{"compound": "Zr2WRu5B2", "space_group": "P4/mbm", "method": "r²SCAN", "unscreened Drude plasma energy [eV]": 2.32, "unscreened plasma energy (minimum over polarisation directions) [eV]": 2.05, "energy of the lowest plasmon mode [eV]": 11.16, "solar energy absorption of an opaque layer [%]": 44, "luminous transmittance T_lum for a 10 nm thin film [%]": 13, "hyperbolic bandwidth [eV]": 0.00}
{"compound": "La3PtCu2In3", "space_group": "P-62m", "method": "r²SCAN", "unscreened Drude plasma energy [eV]": 2.89, "unscreened plasma energy (minimum over polarisation directions) [eV]": 2.61, "energy of the lowest plasmon mode [eV]": 11.98, "solar energy absorption of an opaque layer [%]": 44, "luminous transmittance T_lum for a 10 nm thin film [%]": 21, "hyperbolic bandwidth [eV]": 0.00}
{"compound": "Ti3CrCo2", "space_group": "P4/mmm", "method": "r²SCAN", "unscreened Drude plasma energy [eV]": 3.68, "unscreened plasma energy (minimum over polarisation directions) [eV]": 3.15, "energy of the lowest plasmon mode [eV]": 16.07, "solar energy absorption of an opaque layer [%]": 46, "luminous transmittance T_lum for a 10 nm thin film [%]": 17, "hyperbolic bandwidth [eV]": 0.00}
{"compound": "DyNi4B", "space_group": "P6/mmm", "method": "r²SCAN", "unscreened Drude plasma energy [eV]": 3.69, "unscreened plasma energy (minimum over polarisation directions) [eV]": 2.90, "energy of the lowest plasmon mode [eV]": 14.85, "plasmonic FOM (−Re ε/Im ε) at 633 nm": 0.22, "solar energy absorption of an opaque layer [%]": 37, "luminous transmittance T_lum for a 10 nm thin film [%]": 20}
{"compound": "Mg4Ir2In5", "space_group": "P2/m", "method": "r²SCAN", "unscreened Drude plasma energy [eV]": 4.94, "unscreened plasma energy (minimum over polarisation directions) [eV]": 4.46, "energy of the lowest plasmon mode [eV]": 11.40, "plasmonic FOM (−Re ε/Im ε) at 633 nm": 0.75, "solar energy absorption of an opaque layer [%]": 26, "luminous transmittance T_lum for a 10 nm thin film [%]": 20}
{"compound": "Sc2RhGa2", "space_group": "P4/mbm", "method": "r²SCAN", "unscreened Drude plasma energy [eV]": 3.37, "unscreened plasma energy (minimum over polarisation directions) [eV]": 2.13, "energy of the lowest plasmon mode [eV]": 15.29, "solar energy absorption of an opaque layer [%]": 44, "luminous transmittance T_lum for a 10 nm thin film [%]": 22, "hyperbolic bandwidth [eV]": 0.00}
{"compound": "PtCu9Au2", "space_group": "P4/mmm", "method": "r²SCAN", "unscreened Drude plasma energy [eV]": 6.28, "unscreened plasma energy (minimum over polarisation directions) [eV]": 6.14, "plasmonic FOM (−Re ε/Im ε) at 633 nm": 0.92, "solar energy absorption of an opaque layer [%]": 26, "luminous transmittance T_lum for a 10 nm thin film [%]": 32, "hyperbolic bandwidth [eV]": 0.00}
{"compound": "Ca2Rh5B4", "space_group": "Fmmm", "method": "r²SCAN", "unscreened Drude plasma energy [eV]": 3.49, "unscreened plasma energy (minimum over polarisation directions) [eV]": 3.27, "energy of the lowest plasmon mode [eV]": 14.63, "plasmonic FOM (−Re ε/Im ε) at 633 nm": 0.08, "solar energy absorption of an opaque layer [%]": 48, "luminous transmittance T_lum for a 10 nm thin film [%]": 28}
{"compound": "Li2Sn", "space_group": "Cmcm", "method": "r²SCAN", "unscreened Drude plasma energy [eV]": 3.91, "unscreened plasma energy (minimum over polarisation directions) [eV]": 0.97, "energy of the lowest plasmon mode [eV]": 12.66, "solar energy absorption of an opaque layer [%]": 45, "luminous transmittance T_lum for a 10 nm thin film [%]": 22, "hyperbolic bandwidth [eV]": 0.47}
{"compound": "Ca3Zn4Ga2", "space_group": "C2/m", "method": "r²SCAN", "unscreened Drude plasma energy [eV]": 4.48, "unscreened plasma energy (minimum over polarisation directions) [eV]": 3.66, "energy of the lowest plasmon mode [eV]": 12.35, "plasmonic FOM (−Re ε/Im ε) at 633 nm": 0.90, "solar energy absorption of an opaque layer [%]": 32, "luminous transmittance T_lum for a 10 nm thin film [%]": 36}
{"compound": "ScCu2", "space_group": "I4/mmm", "method": "r²SCAN", "unscreened Drude plasma energy [eV]": 4.69, "unscreened plasma energy (minimum over polarisation directions) [eV]": 4.11, "energy of the lowest plasmon mode [eV]": 12.90, "solar energy absorption of an opaque layer [%]": 49, "luminous transmittance T_lum for a 10 nm thin film [%]": 29, "hyperbolic bandwidth [eV]": 0.00}
{"compound": "Zn2In3Ga4", "space_group": "P-1", "method": "r²SCAN", "unscreened Drude plasma energy [eV]": 7.50, "unscreened plasma energy (minimum over polarisation directions) [eV]": 6.22, "energy of the lowest plasmon mode [eV]": 12.09, "plasmonic FOM (−Re ε/Im ε) at 633 nm": 0.72, "solar energy absorption of an opaque layer [%]": 20, "luminous transmittance T_lum for a 10 nm thin film [%]": 10}
{"compound": "germanium triphosphide", "space_group": "Pmm2", "method": "r²SCAN", "unscreened Drude plasma energy [eV]": 6.48, "unscreened plasma energy (minimum over polarisation directions) [eV]": 3.20, "solar energy absorption of an opaque layer [%]": 39, "luminous transmittance T_lum for a 10 nm thin film [%]": 17, "hyperbolic bandwidth [eV]": 1.12, "average imaginary part of the interband relative permittivity (800–2500 nm)": 16}
{"compound": "Sc3Ir2In3", "space_group": "P-62m", "method": "r²SCAN", "unscreened Drude plasma energy [eV]": 4.64, "unscreened plasma energy (minimum over polarisation directions) [eV]": 4.00, "energy of the lowest plasmon mode [eV]": 13.11, "plasmonic FOM (−Re ε/Im ε) at 633 nm": 0.13, "solar energy absorption of an opaque layer [%]": 37, "luminous transmittance T_lum for a 10 nm thin film [%]": 25}
{"compound": "PdInSn", "space_group": "Fmmm", "method": "r²SCAN", "unscreened Drude plasma energy [eV]": 6.41, "unscreened plasma energy (minimum over polarisation directions) [eV]": 5.83, "energy of the lowest plasmon mode [eV]": 12.48, "plasmonic FOM (−Re ε/Im ε) at 633 nm": 0.42, "solar energy absorption of an opaque layer [%]": 29, "luminous transmittance T_lum for a 10 nm thin film [%]": 17}
{"compound": "Sr2FeAlO6", "space_group": "P4/mmm", "method": "r2SCAN+U", "unscreened Drude plasma energy [eV]": 2.93, "unscreened plasma energy (minimum over polarisation directions) [eV]": 1.82, "energy of the lowest plasmon mode [eV]": 3.90, "width Δ(ħω) of the transparency band above the plasmon [eV]": 0.00, "solar energy absorption of an opaque layer [%]": 67, "luminous transmittance T_lum for a 10 nm thin film [%]": 64}